Calculated properties

crystal; space group; system; theory; remark; result
CFCCHC(CF₂)O(ads) → CF₂CCHCCF(ads) + O(ads) on Al/Cu-terminated θ-CuAl₂(101); -; -; harmonic transition-state theory on optB88-vdW//rev-vdW-DF2; "the same calculation in rev-vdW-DF2 missed its lab check on barriers; the surface itself rearranges"; "log10 of the forward rate constant in s⁻¹ (200 °C) 8.1; log10 of the forward rate constant in s⁻¹ (300 °C) 9.1; log10 of the forward rate constant in s⁻¹ (400 °C) 9.8"
the aqueous cleavage of the Ga-N bond of Ga(NH2)2(NH3)-NHGa(NH2)2(NH3) (a cluster model of GaN) by HF2⁻; -; 3 further explicit waters, etchant at 1 mol/L, a path on which the metal first binds the new group; ωB97M-V/C-PCM//B3LYP-D4; "this method missed its lab check; the metal has fewer neighbors than in many solids, so may react far more easily than its film; the metal may hold too few waters; ωB97M-V's barriers on metals are below measured ones; forms with a further bridge, which can be much lower, were left out"; "Gibbs energy barrier at 25 °C (largest rise from the reactants or any minimum reached first) 51.4 kJ/mol; log10 of the Eyring rate per bond in s⁻¹ (25 °C, 1 mol/L of etchant) 3.8"
aqueous AlCl₂(H₂O)-PH₂ + OH⁻ reaction (Al–P cleavage, AlP cluster model); -; cluster + 3 explicit waters, 1 mol dm⁻³ etchant, competing non-lowest path, hydrolytic cleavage; PBE0-D3(BJ)/SMD//B3LYP-D4; "this method missed its lab check; the metal has fewer neighbors than in many solids, so may react far more easily than its film; the metal may hold too few waters; ωB97M-V's barriers on metals are below measured ones"; Gibbs energy barrier at 25 °C (largest rise from the reactants or any minimum reached first) 53.2 kJ/mol
gaseous Hf(NCO)3; -; name: tris(isocyanato)hafnium; binary-encounter-Bethe (BEB) theory on G0W0 levels//ωB97X-D3(BJ); not checked against measurements; "total electron-impact ionization cross section at 8 eV 0.0397 Å²; total electron-impact ionization cross section at 10 eV 0.328 Å²; total electron-impact ionization cross section at 12 eV 0.733 Å²; total electron-impact ionization cross section at 15 eV 2.30 Å²; total electron-impact ionization cross section at 20 eV 5.61 Å²; total electron-impact ionization cross section at 30 eV 11.0 Å²"
RhCl(PF₃)₂* → RhCl(PF₃)* + PF₃* on CH₃-precovered Rh(211) (7.9 CH₃/nm²); -; in-plane cell area 1.78 nm²; rev-vdW-DF2; "this method missed its lab check on clean surfaces' barriers; the layer rearranges into a higher form than its reference, and a lower one may exist; a pose with a barely broken bond is lower; an adsorbed state may be short-lived; the search may have missed a lower arrangement of the layer; only an estimate, as no saddle converged"; activation barrier from the adsorbed reactant 0.14 eV
orthorhombic Hf₀.₅Zr₀.₅O₂ film between (001)-oriented tungsten electrodes, with 6.0 extra oxygen atoms per square nanometer; -; "interstitial N (in the electrode's outer plane that the polarization points towards; nearest its centre are N at 0.0 Å, W at 1.9 Å and W at 2.0 Å) in a stack"; PBEsol on r²SCAN geometries; "atoms' shifts narrowly missed their lab check; one small model of the interface; the stack has a lower, rebuilt form; atoms move off their sites"; "initial-state W 4f binding-energy shift caused by the defect (one atom 1.9 Å from the defect's centre) 0.32 eV; initial-state W 4f binding-energy shift caused by the defect (one atom 2.0 Å from the defect's centre) 0.01 eV; initial-state W 4f binding-energy shift caused by the defect (mean over 2 atoms 2.2 Å from the defect's centre) 0.27 eV; initial-state O 1s binding-energy shift caused by the defect (one atom 2.7 Å from the defect's centre) -0.09 eV; initial-state O 1s binding-energy shift caused by the defect (one atom 3.0 Å from the defect's centre) 0.09 eV; initial-state Zr 3d binding-energy shift caused by the defect (one atom 3.1 Å from the defect's centre) -0.03 eV"
single interstitial Rh atom in a-La₂Si₂O₇; -; charge state -1, E_F at midgap, averaged over the lowest-energy site of each cell; PBEsol on r²SCAN geometries; "not checked against measurements; a learned potential made the glass"; "solution energy (against bulk Rh) 3.10 eV; solution energy (against a free Rh atom) -3.58 eV"
the gas-phase protolysis ReF6 + (CH3)2NNH2 → Re(CH3N(CH3)NH)F5 + HF; -; -; ωB97X-D3(BJ); -; "activation entropy at 298 K and 1 bar (from separated reactants, doublet path) -205.4 J/(mol K); zero-point contribution to the activation enthalpy (from separated reactants, doublet path) 4.1 kJ/mol"
Ge-Ge bond oxidation of GeH₂(OH)-GeH₃ (germanium cluster model) by H₂O₂ with F⁻ in aqueous solution; -; concerted oxidation pathway, 3 extra explicit waters, 1 mol L⁻¹ pre-associated etchant; PBE0-D3(BJ)/SMD//B3LYP-D4; this method missed its lab check; "Gibbs energy of the reactant complex relative to the separated reactants (25 °C) 7.2 kJ/mol; Gibbs energy of the transition state relative to the separated reactants (2 Ge-O bonds form, Ge-Ge breaks, O-O breaks and H transfer, 25 °C) 116.7 kJ/mol; Gibbs energy of the product complex relative to the separated reactants (25 °C) -339.8 kJ/mol"
hexafluoroacetylacetone (enol) adsorbed on Si(100)-(2×1), with one F on each dimer atom; -; molecular adsorbate, areal density 0.85 nm⁻²; rev-vdW-DF2//r²SCAN+rVV10; "not checked against measurements; at best metastable, as a reacted form is lower in r2SCAN+rVV10"; adsorption energy (negative if bound) -0.40 eV
non-crystalline In–Ga–Zn oxide with [In]:[Ga]:[Zn] = 3:2:1; -; "O atom (bonded to 2 Ga and 1 Zn; 2.64 Å from the defect) at an O vacancy holding one H (charge +1; as H on metal; the missing O was bonded to 1 Ga and 3 Zn; nearest metals Ga at 1.8 Å, Zn at 2.1 Å, Zn at 2.4 Å, Zn at 2.5 Å and In at 3.2 Å)"; r2SCAN; "not checked against measurements; a learned potential made the glass; without the cell's charged background, about 0.2 eV higher per unit of positive charge; with the core hole its sign may differ"; "initial-state O 1s binding-energy shift (relative to its element's mean in the defect-free film) 0.50 eV; initial-state O 1s binding-energy shift (relative to the same atom without the defect) 0.21 eV"
freestanding (010)-oriented ZrO₂ thin film 6 cation layers thick, cut from the ferroelectric orthorhombic Pca2_1 phase; -; polar c axis, 2×1 surface cell (54 Å²), unpassivated, 2 La_Zr + 1 V_O per cell, La in the surface cation layer; one-shot HSE06 on r²SCAN+rVV10 orbitals and geometries; "not checked against measurements; includes a lasting rearrangement of the host"; solution energy (taking up hexagonal La2O3 and giving off monoclinic ZrO2) -0.526 eV per La
hydroxylated β-Ga₂O₃(010) with a terminal-OH coverage of 5.8 per nm² and a bridging-OH coverage of 5.8 per nm²; -; reaction O-H* + Sn(OMe)4 → O-Sn(OMe)3* + MeOH (first ligand exchange), A = 1.37 nm² per surface cell; transition-state theory on ωB97M-V//r²SCAN+rVV10; "r2SCAN+rVV10 missed its lab check on barriers; a higher saddle may lie on the way; other bonds change too; the products lie above the transition state"; "log10 of the rate constant of crossing the barrier in s⁻¹ (from the adsorbed state, 100 °C) -7.3; log10 of the rate constant of crossing the barrier in s⁻¹ (from the adsorbed state, 200 °C) -3.0; log10 of the rate constant of crossing the barrier in s⁻¹ (from the adsorbed state, 300 °C) -0.1; log10 of the rate constant of crossing the barrier in s⁻¹ (from the adsorbed state, 400 °C) 1.9"
amorphous Ga-Zn oxide (Ga:Zn = 1:1); -; "O atom (bonded to 2 Ga and 1 Zn; 3.20 Å from the defect) at an O vacancy holding one H (charge +1; as H on metal; the missing O was bonded to 2 Ga and 1 Zn; nearest metals Ga at 1.6 Å, Ga at 2.0 Å, Zn at 2.5 Å, Zn at 3.1 Å and Zn at 3.3 Å)"; r2SCAN; "such values missed their lab check; a learned potential made the glass"; "quadrupole coupling C_Q of ¹⁷O -3.20 MHz; field-gradient asymmetry η 0.77"
ZrSiO₄; I4₁/amd; lanthanum on the zirconium site, charge 0, spin 1/2, about C1 symmetry, nucleus: O with 1 Si at 1.65 Å and 1 Zr at 2.11 Å, with the most spin; HSE06; the defect's images may have set the spin's place; "principal ¹⁷O hyperfine value (smallest in size) 33.4 MHz; principal ¹⁷O hyperfine value (middle in size) 34.4 MHz; principal ¹⁷O hyperfine value (largest in size) -238 MHz; core-polarization part of the isotropic ¹⁷O hyperfine coupling 76.7 MHz"
monoclinic HfO₂(001) slab confined between the (001) faces of two Ti₃AlC electrodes; -; "Al atom (bonded to 1 O at 1.86 Å and 6 Ti at 2.73 to 3.18 Å; 2.8 Å from the defect's centre; in the electrode's outer plane) at Si on Ti's site (in the electrode's outer plane) in a stack"; PBEsol ΔSCF on r²SCAN geometries; "atoms' shifts narrowly missed their lab check; one small model of the interface; atoms move off their sites; the stack's own moments are left out"; core-level Al 2p binding energy (from the Fermi level, calibrated to one measured line) 73.30 eV
reaction Ir(EtCp)(chd)* → Ir(chd)* + (EtCp)* on Ir(211) precovered with 7.7 NH per nm²; -; 1.82 nm² cell, chd: 1,3-cyclohexadiene; rev-vdW-DF2; "this method missed its lab check on clean surfaces' barriers; it binds differently on the clean surface"; energy of the transition state less that on the clean surface, both relative to the gas 3.33 eV
O_i defect in amorphous In-Ga oxide, cation ratio In:Ga = 2:1; -; site hosting a peroxide anion at net defect charge 0, cation–O distances 2.07 Å (Ga), 2.31 and 2.55 Å (both In) for one atom, 2.14 and 2.19 Å (both In) for the other; r2SCAN; "a learned potential made the glass; not checked against measurements, and a related check on crystals missed; a single hole may be bound too weakly; one site in one model"; "transition level below conduction band (0/-1) 0.53 eV; transition level above valence band (0/-1) 0.91 eV"
acidic Si–O hydrolysis (cluster: Si(OH)₂F-OSi(OH)₃, model for: SiO₂, etchant: aq. H₃O⁺); -; plus 4 explicit H2O, etchant conc. 1 M, proceeding associatively; r²SCAN-D4/SMD//B3LYP-D4; "this method missed its lab check; a structure keeps a stray imaginary mode; probably too high, as the hydronium must stay beside the bond"; Gibbs energy of the first intermediate relative to the separated reactants (adduct, 25 °C) 38.6 kJ/mol
non-crystalline In–Ga–Zn oxide with [In]:[Ga]:[Zn] = 1:4:1; -; "O atom (bonded to 1 In, 2 Ga and 1 Zn; 3.18 Å from the defect) at an O vacancy (charge 0; the missing O was bonded to 3 Ga; nearest metals Ga at 1.4 Å, Ga at 1.7 Å, Ga at 2.0 Å, Ga at 3.3 Å and Ga at 3.7 Å)"; LAK on r²SCAN geometries; "such values missed their lab check; a learned potential made the glass; includes a lasting rearrangement of the glass"; quadrupole coupling C_Q of ¹⁷O -2.48 MHz
Si3Ge (P-4m2) with Te on 1.04% of the Si sites (3.8×10²⁰ cm⁻³); -; ordered alloy, periodic array of neutral dopants, site beside 2 Si and 2 Ge, at the undoped r2SCAN lattice, site symmetry mm2; r2SCAN; "not checked against measurements; another form is close in energy, and other methods may prefer it"; "mean nearest-neighbor distance of Te 2.673 Å; shortest nearest-neighbor distance of Te 2.635 Å; longest nearest-neighbor distance of Te 2.712 Å; displacement of Te from the lattice site 0.01 Å; mean nearest-neighbor distance of the replaced atom in the undoped host 2.379 Å"
thermal ALD of Ni on Ni(111) from Ni[CH3C(NCH3)2]2, then O₂; -; doses: 10 Pa for 2 s then 100 Pa for 10 s, with 5 s purges, Me-amd: N,N'-dimethylacetamidinate; a mean-field microkinetic model on r²SCAN+rVV10//rev-vdW-DF2 (worse than guessing on published processes); "this model missed its lab check; the growth of metal is probably false, as such processes give oxides; the model has no sink for the precursor's carbon, so any that stays limits growth; saturation is unsure, as dense layers rebuild the surface; self-limited growth"; "net Ni growth per cycle (300 °C) 2.7 atoms/nm²; net Ni growth per cycle (400 °C) 4.1 atoms/nm²"
the fourth transition state in the aqueous cleavage of the Si-O bond of Si(OH)3-OH by water (helped by HF); -; "3 further explicit waters, etchant at 1 mol/L, associative path; at this point: Si-O breaks and H transfer"; B3LYP-D4/C-PCM; -; "Si-O distance (bond to the leaving group) 2.247 Å; magnitude of the imaginary frequency 154 cm-1"
W(110) (clean surface); -; "W atom (in C4O4W; bonded to 4 C, and to 2 W of the surface) of the adsorbed product of the step W(CO)5* → W(CO)4* + CO* (earlier: W(CO)6 dissociates at its bond to CO), surface coverage 0.88 nm⁻²"; r²SCAN+rVV10; the product may have lower forms; "shortest bond length W-C 2.04 Å; longest bond length W-C 2.11 Å; shortest bond length W-W (to the surface) 2.60 Å; longest bond length W-W (to the surface) 2.69 Å; height above the adsorbate-free surface's top heavy atom 2.0 Å"
gaseous TiCp(NH2); -; name: amido(cyclopentadienyl)titanium; G0W0@ωB97X-D3(BJ)//ωB97X-D3(BJ); not checked against measurements; "binding energy of occupied level 1 (counted from the highest, with levels of like energy grouped) 6.1 eV; binding energy of occupied level 2 (counted from the highest, with levels of like energy grouped) 7.0 eV; binding energy of occupied level 3 (counted from the highest, with levels of like energy grouped) 8.7 eV; binding energy of occupied level 4 (counted from the highest, with levels of like energy grouped) 9.0 eV; binding energy of occupied level 5 (counted from the highest, with levels of like energy grouped) 9.2 eV; binding energy of occupied level 6 (counted from the highest, with levels of like energy grouped) 11.9 eV"
gas-phase dissociative electron attachment e⁻ + Hf(OMe)3(OSiMe3) → Hf(OMe)3 + OSiMe3⁻; -; -; ωB97M-V//ωB97X-D3(BJ); not checked against measurements; thermochemical threshold energy at 0 K 3.10 eV
alpha-Al₂O₃; -; lead on the aluminum site, total magnetic moment 1 μB for q = 0 and 0 μB for q = -1; HSE06; such energies were too low in their lab check; "vertical emission energy if radiative (electron capture at charge 0) 2.46 eV; vertical photoionization energy (electron release from charge -1) 5.07 eV; vertical emission energy if radiative (hole capture at charge -1) 3.04 eV; vertical photoionization energy (hole release from charge 0) 5.66 eV"
transfer of the cyclic CH₂CH₂CHCHCH₂CHCHCH ligand from adsorbed Pt(cyclo[CH₂CH₂CHCHCH₂CHCHCH])(CH₃)₂ to the Pt(111) surface, giving Pt(CH₃)₂* and cyclo[CH₂CH₂CHCHCH₂CHCHCH]*; -; -; harmonic transition-state theory on RPBE//rev-vdW-DF2; an adsorbate's ring lies on the surface, and has nearly left its metal; "log10 of the forward rate constant in s⁻¹ (200 °C) 8.4; log10 of the forward rate constant in s⁻¹ (300 °C) 9.4; log10 of the forward rate constant in s⁻¹ (400 °C) 10.1"
an intermediate of the gas-phase oxidative addition Pt(CH3)2 + SiHCl3 → PtH(SiCl3)(CH3)2; -; singlet, with both the old and the new bonds; PBE0-D3(BJ)//ωB97X-D3(BJ); not checked against measurements; enthalpy at 298 K relative to the separated reactants -107.5 kJ/mol
Al substituting for W at the coincidence interface of tetragonal WSi2(110) with Si-terminated 3C-SiC(111); -; one solute atom per 0.71 nm², matched at 4:9 surface cells, rotated by 0.2°, SiC strained by -1.7% and -2.5%; PBEsol; "the same calculation in r2SCAN missed its lab check; an idealized interface, with no sites tried inside the SiC"; Rice-Wang change in the work of separation per solute atom (negative if embrittling) (solute on the WSi2 fracture surface) -1.45 eV
unmodified tantalum (110); -; ordered monolayer of the carboxylic acid C3H6O2 (R-COOH → RCOO* + ½ H2, R = ethyl), 4.35 molecules/nm², 1 per cell; BEEF-vdW on rev-vdW-DF2 geometries; "not checked against measurements; a carboxylate has bent over, and binds through its carbon too"; reaction energy per molecule (from the uncoated surface and the gas, negative if favourable) -2.84 eV
V_O–H complex near the a-HfO₂/a-In₂O₃ interface; -; 5.4 Å from interface 1 on the amorphous HfO₂ side; r2SCAN; "one site in one model; the defect moves or rebonds away from this site; a lower structure may be missing; the passivant doesn't stay bonded at the defect; includes a wider rearrangement of the stack; not checked against measurements"; passivation reaction energy (negative if exothermic) exchanging atoms with H2 molecules (Fermi level at mid-gap of amorphous In2O3) -1.58 eV